Calculations on the reaction CH3C(CH)CH2* + O* → CH2C(CH)CH2* + OH* on Ru(10-15) with RPBE//rev-vdW-DF2 yield an activation barrier from the separately adsorbed reactants of 1.83 eV.